At the r2SCAN+rVV10//rev-vdW-DF2 level, solid Al2(C7H13N2)2(Me)4 (C7H13N2 has SMILES CC(C)[N-]C1=NCCC1) (molecular crystal in the P21/c structure, primitive cell of 2 formula units) (remark: the same calculation in rev-vdW-DF2 missed its lab check on differences between like compounds; melting and decomposition are ignored) shows a log10 of the vapor pressure in Pa (25 °C) of -3.5, a log10 of the vapor pressure in Pa (50 °C) of -1.8, a log10 of the vapor pressure in Pa (100 °C) of 0.9, a log10 of the vapor pressure in Pa (150 °C) of 3.0 and a sublimation temperature at a vapor pressure of 1 Torr of 401 K. At the PBEsol ΔSCF on r2SCAN+rVV10 geometries level, a Si atom (in C3H9Si; bonded to 3 C, and to O of the surface) of the adsorbed product of the step SiMe3(NMe2) → SiMe3* + NMe2* on clean monoclinic ZrO2(-111) slab (adsorption density 0.75 nm⁻²) (remark: not checked against measurements; the product may have lower forms) shows a core-level Si 2p3/2 binding-energy shift (relative to Si bonded to N and 3 C in gaseous SiMe3(NMe2)) of -0.01 eV. At the ωB97M-V with measured sublimation enthalpies and rev-vdW-DF2's formation energy of the solid level, the reaction Mo(N(CH3)2)4(g) + Si2H6(g) → MoSi2(s) + 4 HN(CH3)2(g) + H2(g) (remark: this method missed its lab check) shows a reaction enthalpy at 298 K of -4.35 eV. According to r2SCAN, interstitial Ag in beta-Si3N4 (space group P63/m) (charge +1) (remark: such values missed their lab check; the frozen core may make Si's shifts 10 to 20% too large) has an initial-state Si 2p binding-energy shift from the perfect crystal (mean over 3 atoms 2.7 Å from the defect's centre) of 0.68 eV and an initial-state Si 2p binding-energy shift from the perfect crystal (mean over 3 atoms 3.1 Å from the defect's centre) of 0.60 eV. At the r2SCAN+rVV10 level, CoCp(CO)2 adsorbed on amorphous InGaZnO4 with 6.9 OH per nm² (coverage 0.86 per nm², intact) (remark: one small patch, and a learned potential made the glass; the surface is metastable, as it has a lower form) shows a net Bader charge on the adsorbate of 0.05 e and a vacuum level shift on adsorption of -0.59 eV. At the r2SCAN on PBEsol geometries level, randomly placed O atoms on C sites in WC (space group P-6m2) (11.8 per 100 lattice sites, or 24% of the C sites) shows a density of states at the Fermi level of 0.32 states/(eV atom). According to r2SCAN+rVV10//rev-vdW-DF2, the elementary step Ru(CH2CHCHCH)* + * → Ru* + CH2CHCHCH* on Ru(10-15) (remark: this method puts whole depositions too far uphill) has a reaction energy (each species adsorbed separately) of 0.42 eV. According to RPBE on rescaled r2SCAN geometries, a free-standing 0.59 nm thick (001) film of NbAs (space group I41md) (4 atomic layers, unlike faces with the top one Nb-terminated, with 8.3 F atoms/nm² adsorbed in an ordered layer on the top face) (remark: functionals differ widely on its moments) has a density of states at the Fermi level (per atom of the conductor) of 0.718 states/(eV atom). At the HSE06 ΔSCF on r2SCAN+rVV10 geometries level, a Hf atom (in C9H17HfN2O3; bonded to 2 N and 5 C, and to 2 O of the surface) of the adsorbed product of the step O-Hf(C5H5)(NMe2)2* + O3 → O-Hf(C5H5)(NMe2)(NMeCH2-OOOH)* (earlier: HfCp(NMe2)3 binds at O-H and loses NMe2 as HNMe2) on hydroxylated monoclinic HfO2(-111), with 2.3 terminal OH and 2.3 bridging OH per nm² (coverage 0.76 per nm²) (remark: not checked against measurements; the product may have lower forms; less sure for a transition metal in a compound) shows a core-level Hf 4f7/2 binding-energy shift (relative to Hf bonded to 3 N and 5 C in gaseous HfCp(NMe2)3) of 0.78 eV. According to transition-state theory on rev-vdW-DF2//r2SCAN+rVV10, the reaction O-[C3H9Si]* + Mo(NtBu)2(NMe2)2 → O-Mo(NtBu)2(NMe2)* + [C3H9Si]NMe2 (Mo(NtBu)2(NMe2)2 = bis(tert-butylimido)bis(dimethylamido)molybdenum) at a full inhibitor layer of (dimethylamino)trimethylsilane (bound by SiMe3(NMe2) + H* → SiC3H9* + C2H7N; 2.8 per nm²) on amorphous SiO2 with 4.1 OH per nm² (1.45 nm² cell, gas at 10 Pa) (remark: not checked against measurements; from a constrained structure, not a true saddle; one patch of a glass that a learned potential made; the slab has a lower form; with estimated vibrations) has a log10 of the rate constant of the reaction from the adsorbed state in s⁻¹ (250 °C) of -16.5. At the HSE06 ΔSCF on r2SCAN geometries level, an O atom (of a hydroxyl; neighbours In at 2.25 Å (which has 5 O), In at 2.30 Å (6 O), In at 2.35 Å (6 O); H at 0.996 Å; 1.0 Å from the defect) at interstitial H (charge +1; as a hydroxyl; nearest metals In at 2.6 Å, In at 2.6 Å, In at 2.9 Å, In at 3.0 Å and In at 3.2 Å) in amorphous In2O3 (remark: a learned potential made the glass; without the cell's charged background, about 0.2 eV higher per unit of positive charge) shows a core-level O 1s binding-energy shift (relative to its element's mean in the defect-free film) of 1.45 eV. At the PBEsol level, interstitial Pt in CoSi2 (space group Fm-3m) (remark: not checked against measurements) shows a formation energy relative to that of Pt's most stable site (extreme Co-rich limit, where a native defect costs no energy) of 1.19 eV, a formation energy relative to that of Pt's most stable site (extreme Si-rich limit, where a native defect costs no energy) of 2.04 eV and a formation energy relative to that of Pt's most stable site (chemical potentials midway between their two extremes) of 1.62 eV. According to PW6B95-D3(BJ)//ωB97X-D3(BJ), the homogeneous gas reaction in which RhCl(PF3) oxidatively adds SiH4 to afford RhH(SiH3)Cl(PF3) (remark: the same calculation in ωB97M-V missed its lab check on activation energies) has a transition-state enthalpy at 298 K (relative to the separated reactants, triplet path, step 2 of 2) of 47.9 kJ/mol. At the CCSD(T)//ωB97X-D3(BJ) level, NiCl2(AsH3) → NiCl(AsH3) + Cl (gas phase) (remark: not checked against measurements) shows a bond dissociation energy at 0 K of 2.87 eV. At the ωB97M-V//ωB97X-D3(BJ) level, the post-reaction complex of the ligand exchange InF3 + Si2H6 → InHF2 + SiH3SiH2F in the gas phase (singlet spin state) (remark: not checked against measurements) shows an enthalpy at 298 K relative to the separated reactants of -164.8 kJ/mol. According to r2SCAN+rVV10, a C atom (bonded to 3 H and C; C-C 1.49 Å) of gaseous acetylacetone (enol) (Hacac) (gas phase, single molecule) has a bond length C-H of 1.09 Å. At the ωB97M-V//r2SCAN+rVV10 level, methylsilane adsorbed on Ge(100)-(2×1), with one H on each dimer atom (1.28 nm² cell) (remark: not checked against measurements) shows a molecular adsorption energy (negative if bound) of -0.34 eV. At the rev-vdW-DF2 level, the reaction H2O* → OH* + H* on Al/Ni-terminated NiAl(110) shows a O-H distance in the transition state (breaking bond) of 1.40 Å, a magnitude of the transition state's imaginary frequency (rigid slab) of 933 cm-1, a net Bader charge on the adsorbate in the transition state of -0.56 e and a zero-point correction to the forward barrier of -0.18 eV. At the r2SCAN level, the 24 Zn atoms in amorphous In-Ga-Zn-O (In:Ga:Zn = 3:1:2) (sample 7, generated by quenching, no defect introduced) (remark: not checked against measurements; a learned potential made the glass) shows a mean initial-state Zn 1s binding-energy shift (of the 18 bonded to 4 O, relative to the mean of all) of -0.01 eV and a mean initial-state Zn 1s binding-energy shift (of the 5 bonded to 5 O, relative to the mean of all) of -0.04 eV. According to RPBE//rev-vdW-DF2, RhI3 adsorbed on the Al/Rh-terminated RhAl(110) surface (remark: the same calculation in rev-vdW-DF2 missed its lab check; some starts fell apart, so it may be short-lived) has an adsorption energy (negative if bound) of -4.37 eV and a formation energy (against Rh(s), HI(g) and H2(g)) of -3.64 eV. According to harmonic transition-state theory on optB88-vdW//rev-vdW-DF2, the reaction H2* + F* → HF* + H* on Mo(110) (remark: the same calculation in rev-vdW-DF2 missed its lab check on barriers; probably too high; only an estimate, as no saddle converged) has a log10 of the forward rate constant in s⁻¹ (200 °C, per site at unit coverages) of 5.1, a log10 of the forward rate constant in s⁻¹ (300 °C, per site at unit coverages) of 6.7, a log10 of the forward rate constant in s⁻¹ (400 °C, per site at unit coverages) of 7.8 and a log10 of the backward rate constant in s⁻¹ (300 °C, per site at unit coverages) of 12.8. At the r2SCAN level, cobalt diffusing by the vacancy mechanism in hexagonal NbN (space group P-6m2) (substitutional on the N site, paired with V_N) shows a Bader charge of Co (in the lowest state) of -1.23 e, a magnetic moment of Co (in the lowest state) of 0.0 μB, a relaxation volume (in the lowest state) of 9.5 Å³, a shortest Co-N distance (in the lowest state) of 2.08 Å and a shortest Co-Nb distance (in the lowest state) of 2.22 Å. At the ωB97M-V//ωB97X-D3(BJ) level, gaseous AlHF (name: fluorohydridoaluminium) shows a change in the cation's energy on relaxing from the neutral's geometry of -0.81 eV and a change in the anion's energy on relaxing from the neutral's geometry of -0.26 eV. According to DD-r2SCAN, Se on O's site in α-Al2O3 (space group R-3c) (net spin 1 μB at charge +3 and 0 μB at charge +2, in a metastable form at charge +3) (remark: one charge is never the lowest (negative U)) has a mass-weighted displacement ΔQ between the charge states (+3/+2) of 2.59 amu^½ Å and a largest displacement of an atom between the charge states (+3/+2) of 0.21 Å. At the PBE0-D3(BJ)//ωB97X-D3(BJ) level, the gas-phase dissociative electron attachment e⁻ + InMe2(nBu) → InMe(nBu) + CH3⁻ (remark: not checked against measurements) shows a thermochemical threshold energy at 0 K of 2.69 eV. According to PBEsol on r2SCAN geometries, one impact of a neutral 25 eV Ar atom on clean Si(100)-p(2×2) with buckled dimers (incident along the normal, aimed at a point 0.1 Å from the middle of the widest gap between the top atoms, on a line that passes 2.00 Å from Si 1.4 Å below the top and 0.10 Å from Si 2.7 Å below the top, slab at 0 K, at the moment of the greatest force on the projectile) (remark: not checked against measurements; one trajectory, not a mean) has a potential energy (relative to the slab at rest and the projectile far away) of 12.56 eV. According to RPBE//r2SCAN+rVV10, the reaction NH2N(CH3)2(g) → NH2* + N(CH3)2* (dissociative adsorption; NH2 goes to the N atom and N(CH3)2 to the Ga atom) at two top atoms that surface each other across a trough (bare Ga and bare N) on GaN(10-10) surface without adsorbates (surface cell area 1.32 nm²) (remark: not checked against measurements) has an adsorption energy before reaction (negative if bound) of -1.05 eV and a reaction energy (from the separated reactants to the product) of -0.33 eV. At the B2GP-PLYP-D3(BJ)//ωB97X-D3(BJ) level, gaseous Rh(chd)⁻ (triplet, anion of: (1,3-cyclohexadiene)rhodium) (remark: the singlet is spin-contaminated, so the true gap is probably about twice this; spin-contaminated) shows an electronic energy of the singlet relative to the triplet of 0.10 eV. At the ωB97M(2)//PBE0-D3(BJ) level, the gas-phase reaction [Ti(vinyl)4]2 → 2 Ti(vinyl)4 (remark: not checked against measurements) shows a dissociation enthalpy at 298 K of 63.0 kJ/mol. According to PBE0-D3(BJ)//ωB97X-D3(BJ), gaseous WCp(CO)(NO)⁺ (doublet, cation of: carbonyl(cyclopentadienyl)(nitrosyl)tungsten) has an electronic energy of the quartet relative to the doublet of 0.34 eV. At the RPBE//rev-vdW-DF2 level, *AlCl3 → *AlCl2 + *Cl on the Al/Ir-terminated IrAl(110) facet (remark: this method puts whole depositions too far uphill) shows a reaction energy (each species adsorbed separately) of -0.01 eV. According to r2SCAN, hexagonal PdBi (space group P63/mmc) (r²SCAN geometry) has a mean Fermi velocity of 10.6 ×10⁵ m/s.